Computed values

Copper in an interstitial position in 1T-hafnium(IV) sulfide in P3̄m1, No. 164 (atoms exchanged with reservoirs of the pure elements) was studied in rev-vdW-DF2 with HSE06 band edges (remark: a lower state may be missing; not checked against measurements), where its defect formation energy with EF halfway between the VBM and CBM equals -0.24 eV and its lowest-formation-energy charge state at midgap equals 1 e.

Within ωB97X-D3(BJ), gaseous SbH2(NEtMe) (name: (ethylmethylamido)dihydridoantimony) is found to have a Sb Hirshfeld charge of 0.27 e, a lowest partial atomic charge (Hirshfeld) on a lone hydrogen attached to the central antimony of -0.08 e, a highest Hirshfeld charge on a terminal H atom bonded to the central Sb of -0.06 e and a net Hirshfeld charge on the ethylmethylamide ligand of -0.13 e.

The reaction Ru(chd)(CO)3 → Ru(chd)(CO)2* + CO (Ru(chd)(CO)3 = tricarbonyl(1,3-cyclohexadiene)ruthenium) at a full inhibitor layer of (dimethylamino)trimethylsilane (bound by SiMe3(NMe2) + H* → SiC3H9* + C2H7N; 0.7 per nm²) on methylated amorphous SiO₂ with 2.8 × 10¹⁴ Si-CH₃/cm² and 1.4 × 10¹⁴ OH/cm² (SiOCH model) (in-plane cell area 1.45 nm², pressure of the gas 10 Pa) was studied in transition-state theory on HSE06-D3(BJ)//r2SCAN+rVV10 (remark: not checked against measurements; a product has no bond to the surface, and might desorb; one patch of a glass that a learned potential made; the slab may have a lower form; with estimated vibrations), where its log10 of the net rate per site in s⁻¹ at 150 °C, for this reaction in the absence of competing ones equals -14.7, its log10 of the net rate per site in s⁻¹ at 250 °C, for this reaction in the absence of competing ones equals -12.1 and its log10 of the net rate per site in s⁻¹ at 350 °C, for this reaction in the absence of competing ones equals -10.4.

Within optB88-vdW//rev-vdW-DF2, RuO3 adsorbed on Ru(10-11) (remark: the same calculation in rev-vdW-DF2 missed its lab check on binding energies) is found to have a ΔG_ads (harmonic approximation, 200 °C, 10 Pa) of -4.12 eV, a ΔG_ads (harmonic approximation, 300 °C, 10 Pa) of -3.82 eV and a ΔG_ads (harmonic approximation, 400 °C, 10 Pa) of -3.53 eV.

The etch step (*N)2(*NH)SiF + PF5(g) → (*N)2SiF2···*NH(PF4) (PF5 adding across the Si-N back bond (to *NH)) on NH₂/NH-terminated β-Si₃N₄(0001) (6.0 NH₂/nm², 6.0 NH/nm²) (1.50 nm² surface cell) was studied in HSE06-D3(BJ)//r2SCAN+rVV10 (remark: not checked against measurements), where its initial-state adsorption energy Ead (negative for binding) equals -0.43 eV.

The band of the rock of SiH3 bonded to Si (2 modes per cell) at the reacting site after the step Si2H6(g) → Si2H5* + H* (at an adatom and the nearest rest atom (bare Si and bare Si)) on clean Si(111)-2×2 with adatoms (cell area 1.5 nm²) was studied in r2SCAN+rVV10 (remark: the product may have lower forms), where its portion of the band attributable to the stated motion equals 57 %.

Vacancy-mediated niobium diffusion on the aluminum sublattice in alpha-aluminium (path: the lowest for long-range travel) was studied in r2SCAN meta-GGA (remark: the same calculation in PBEsol missed its lab check), where its ΔP_min, lowest principal value of the transition-state elastic dipole tensor less the orientational average of the ground-state one (P > 0 for expansion) equals -4.9 eV, its intermediate principal value of the saddle-point elastic dipole tensor relative to the orientation-averaged ground state (positive = expansive) equals -2.5 eV and its largest eigenvalue of ΔPij = Pij(saddle) − ⟨Pij(ground state)⟩ averaged over orientations (positive for lattice expansion) equals 6.4 eV.

Li2AuGa in F-43m was studied in HSE06 hybrid DFT (remark: not checked against measurements), where its ρλ at constant λ equals 8.90 ×10⁻¹⁶ Ω m².

Within r2SCAN (VASP), Bi_Ag at the (111) intrinsic stacking fault in metallic silver (Ag) in Fm3̄m, No. 225 is found to have a Q_Bader(Bi), site nearest the fault plane of 0.2 e, a distance from Bi on the site closest to the fault plane to its nearest Ag neighbor of 2.981 Å, an off-site shift Δr(Bi) at the site closest to the fault of 0.00 Å, a Q_Bader(Bi), far from the fault of 0.2 e, a shortest Bi–Ag bond length far from the fault of 2.980 Å and an off-center displacement of Bi far from the fault of 0.00 Å.

the gas-phase dissociative electron attachment e⁻ + CMe4 → CH2tBu⁻ + H (parent molecule: neopentane) was studied in ωB97M-V//ωB97X-D3(BJ) (remark: not checked against measurements), where its reaction threshold energy from thermochemistry at 0 K equals 4.23 eV.

Within LAK on r2SCAN geometries, an O atom (bonded to 3 In; 2.92 Å from the defect) at interstitial H (charge -1; as H on metal; nearest metals Zn at 1.7 Å, In at 2.1 Å, Ga at 2.2 Å, In at 3.2 Å and In at 3.7 Å) in amorphous InGaZnO_x (In/Ga/Zn molar ratio 4/1/1) (remark: such values missed their lab check; a learned potential made the glass; usually not the lowest form at this charge; includes a lasting rearrangement of the glass) is found to have a ¹⁷O C_Q of 2.98 MHz.

An O atom (bonded to 1 Ga and 2 Zn; 1.74 Å from the defect) at interstitial H (charge +1; as a hydroxyl; nearest metals Zn at 2.5 Å, In at 2.6 Å, Zn at 2.6 Å, Ga at 2.7 Å and Zn at 2.9 Å) in amorphous InGaZnO4 of low density (5.53 g/cm³) was studied in LAK on r2SCAN geometries (remark: such values missed their lab check; a learned potential made the glass; the structure isn't a minimum in HSE06; includes a lasting rearrangement of the glass), where its ¹⁷O C_Q equals 3.33 MHz.

Within r2SCAN meta-GGA, Al on Ti's site next to a vacancy of O in anatase TiO2 in I41/amd (in its lowest form at each charge) (remark: not checked against measurements) is found to have a relaxation volume for q = +2, EF at the VBM of 5.3 Å^3 and a ΔV_rel (q = +2, EF = EC) of 4.2 Å^3.

Within B2GP-PLYP-D3(BJ)//ωB97X-D3(BJ), the gas-phase dissociation SiF4(py) → SiF3(py) + F (py: pyridine) (remark: not checked against measurements) is found to have a BDE at 0 K of 5.77 eV.

the aqueous conversion of [B(HPO4)(OH)2]⁻ (trigonal planar, singlet, ligand bound by 1 phosphoryl O, protonated at phosphoryl O) to [B(HPO4)(OH)2(H2O)]⁻ (tetrahedral, singlet, ligand bound by 1 phosphoryl O, protonated at phosphoryl O) (balanced by liquid water; ligand, in any protonation state: phosphate) was studied in PBE0-D3(BJ)/SMD//B3LYP-D4 with no outer waters (remark: not checked against measurements), where its standard Gibbs free energy change at 25 °C equals 32.6 kJ/mol.

Within r2SCAN-D4//ωB97X-D3(BJ), dissociative electron attachment to gas-phase NbCl₅(AsH₃) producing NbCl₅⁻ and AsH₃ (remark: not checked against measurements) is found to have a reaction threshold energy from thermochemistry at 0 K of -2.60 eV.

Within RPBE-D3//r2SCAN+rVV10, MeCHO adsorbed on hydroxylated monoclinic ZrO2(-111), with 4.5 bridging OH per nm² (coverage 0.75 per nm², intact) (remark: not checked against measurements; a bond of the surface opens) is found to have an electronic adsorption energy ΔE_ads, exothermic negative of -0.95 eV.

Within HSE06-D3(BJ)//r2SCAN+rVV10 with a ωB97M-V cluster correction, the reaction Si-H* + Ru(EtCp)2 → Si-Ru(EtCp)* + EtCpH (Ru(EtCp)2 = bis(ethylcyclopentadienyl)ruthenium) on SiC (4H polytype, (0001) surface, one H bound to each top Si) (0.98 nm² supercell) (remark: not checked against measurements; on the hexagonally stacked one of this polytype's two terraces; the gaseous product is hardly bound there) is found to have a reaction energy from the separated reactants to the adsorbed products of 3.09 eV.

Within scalar-relativistic r2SCAN, the Cu + Hg system (two neutral atoms in free space) (most stable electronic state found, E = 0 for the dissociated atoms) (remark: not checked against measurements) is found to have an interaction energy at a separation of 2.4 Å of -0.572 eV.

the reactant complex of the gas-phase abstraction AlH(CH3)2 + CH3 → AlH(CH2)(CH3) + CH4 (doublet) was studied in PBE0-D3(BJ)//ωB97X-D3(BJ) (remark: not checked against measurements), where its enthalpy minus the summed enthalpies of the isolated reactants, all at 298 K equals -29.2 kJ/mol.

The initial uptake of dicarbonyl(cyclopentadienyl)cobalt after the inhibitor aniline (100 Pa; a full layer wherever it stays) on bare Ru(0001) vs. methylated amorphous SiO₂ standing in for SiOCH, σ(Si-CH₃) = 2.8 nm⁻², σ(OH) = 1.4 nm⁻² (gas-phase precursor at a pressure of 10 Pa) was studied in transition-state theory on r2SCAN+rVV10 (no better than guessing on published processes) (remark: this method missed its lab check on sticking probabilities; first steps on ideal surfaces, not a film's selectivity; one patch of a glass that a learned potential made; the slab may have a lower form; this approach missed its lab check on selectivity; uptake on Ru(0001) may be too high; uptake on SiOCH is rough), where its decadic logarithm of the uptake rate ratio r(Ru(0001))/r(SiOCH) at 150 °C equals 19.4, its decadic logarithm of the uptake rate ratio r(Ru(0001))/r(SiOCH) at 250 °C equals 15.9 and its decadic logarithm of the uptake rate ratio r(Ru(0001))/r(SiOCH) at 350 °C equals 13.9.

the gas-phase insertion SiHCl3 + SiF2 → SiHCl2SiClF2 was studied in PBE0-D3(BJ)//ωB97X-D3(BJ) (remark: the same calculation in ωB97M-V missed its lab check on activation energies), where its activation enthalpy ΔH‡ at 298 K for the singlet pathway from isolated reactants equals 44.5 kJ/mol.

Within HSE06 hybrid DFT, interstitial H near the interface between nitrided SiO₂ and the polar faces of 4H-SiC (interface 1: nitrided SiO₂/4H-SiC(0001), Si face, depth into amorphous SiO₂: 3.5 Å, bonded neighbors: 1 O (charge +1), 1 Si (charge -1)) (remark: one site in one model; a metastable level; this method missed its lab check) is found to have a thermodynamic charge-state transition energy (0/-1) measured from the valence band top of 4H-SiC of 1.64 eV, an EC − E(0/-1) for 4H-SiC of 1.49 eV, a thermodynamic charge-state transition energy (0/-1) measured from the valence band top of amorphous SiO₂ of 4.17 eV and a thermodynamic transition level (0/-1), energy below the conduction band minimum of amorphous SiO₂ of 3.30 eV.

Within harmonic transition-state theory on RPBE//rev-vdW-DF2, MoCl(ad) + H(ad) → Mo(ad) + HCl(ad) on Mo(321) (remark: probably too high; only an estimate, as no saddle converged) is found to have a log10 of the forward reaction rate per site in s⁻¹ at unit coverages and 200 °C of -14.3, a log10 of the forward reaction rate per site in s⁻¹ at unit coverages and 300 °C of -9.2 and a log10 of the forward reaction rate per site in s⁻¹ at unit coverages and 400 °C of -5.6.

Within HSE06 on r2SCAN+rVV10 geometries, Zn/Zr co-doped zinc-blende GaN (25% Zn and 25% Zr, as fractions of cation sites) (fully relaxed, single Ga₂₄Zn₁₂Zr₁₂N₄₈ SQS) (remark: not checked against measurements) is found to have an energy relative to the wurtzite phase of 45.9 meV per formula unit.

The reaction [C8H17S]* + MoO2Cl2 → Cl* + [C8H17S]MoO2Cl at a full inhibitor layer of 1-octanethiol (bound by OctSH + OH* → C8H17S* + H2O; 4.5 per nm²), less one molecule per cell, on a-Al₂O₃ with an OH site density of 7.2 sites/nm² (1.11 nm² supercell) was studied in HSE06-D3(BJ)//r2SCAN+rVV10 (remark: not checked against measurements; from a constrained structure, not a true saddle; one patch of a glass that a learned potential made; the slab has a lower form; the true top may be higher), where its transition-state energy relative to the separated reactants equals -0.69 eV and its activation barrier from the adsorbed state equals 0.64 eV.

the aqueous oxidation of the Si-Si bond of Si(SiH3)(NH2)(OH)-SiH3 (a cluster model of silicon with nitrogen) by HO2⁻ (microsolvated by 3 additional H2O, c(etchant) = 1 mol/L, oxidation in multiple steps) was studied in PBE0-D3(BJ)/SMD//B3LYP-D4 (remark: this method missed its lab check), where its effective activation Gibbs energy at 25 °C (maximum rise above the lowest preceding minimum, reactants included) equals 35.7 kJ/mol and its log10 of the per-bond transition state theory rate in s⁻¹ at 25 °C in 1 M etchant equals 6.5.

an isolated pair of neutral Cr and Rh atoms (lowest electronic state found, head-on collision, by centre-of-mass energy) was studied in scalar-relativistic LDA (remark: not checked against measurements), where its internuclear separation at closest approach for E = 1000 eV equals 0.596 Å and its internuclear separation at closest approach for E = 3000 eV equals 0.4151 Å.

Within r2SCAN+rVV10, the fcc Ir(111) / one sheet of 2H-TaS2 / fcc Ir(111) junction (listed from the bottom up, matched at 13:9:13 surface cells, strained by up to 1%, each crystal's close-packed rows turned from the last one's by 14° then 14°, the two leads twinned, taking the sheet's zigzag rows) (remark: an idealized interface) is found to have an electrons lost per unit area by the lower Ir (Bader analysis, negative if gained) of 1.2 e/nm², a net Bader charge per area of the 2H-TaS2 of -2.4 e/nm² and a Q_Bader/A of the upper Ir of 1.2 e/nm².

The etch step HBr(g) → Br (on 1 Ga) + H (on 1 O) (HBr splitting its H-Br bond, starting over Ga and O) on fluorinated β-Ga2O3(010), with 2.9 terminal F and 8.7 bridging F per nm² (1.37 nm² surface cell) was studied in transition-state theory on HSE06-D3(BJ)//r2SCAN+rVV10 (remark: not checked against measurements; the surface is metastable, as it has a lower form), where its log10 of the reaction rate per free site in s⁻¹ from the gas phase at 1 Torr and 250 °C equals 3.8, its log10 of the reaction rate per free site in s⁻¹ from the gas phase at 1 Torr and 600 °C equals 3.3, its log base 10 of the per-second reaction rate constant of the adsorbed species at 25 °C equals 4.6, its log base 10 of the per-second reaction rate constant of the adsorbed species at 250 °C equals 8.0 and its log base 10 of the per-second reaction rate constant of the adsorbed species at 600 °C equals 9.9.

Within HSE06 hybrid DFT, polar orthorhombic (Pca21) ZrO2 with Ba on 6.25% of the cation sites and W on 6.25% of the cation sites (stress-free, one quasi-random Zr28Ba2W2O64 cell, single domain, axis 1 the long one and 3 along the polarization as counted from fluorite) (remark: not checked against measurements; the polar phase is strongly distorted) is found to have a stress-form piezoelectric constant (e31) of -4.60 C/m2, a stress-form piezoelectric constant (e32) of -1.77 C/m2, a stress-form piezoelectric constant (e15) of -0.48 C/m2 and a stress-form piezoelectric constant (e24) of 1.33 C/m2.

Within PBE0-D3(BJ), the gas-phase reaction SnH(NMe2)3 → Sn(NMe2)3 + H is found to have a reaction enthalpy for bond cleavage at 298 K of 263.9 kJ/mol and a reaction entropy at 298 K and 1 bar of 111 J/(mol K).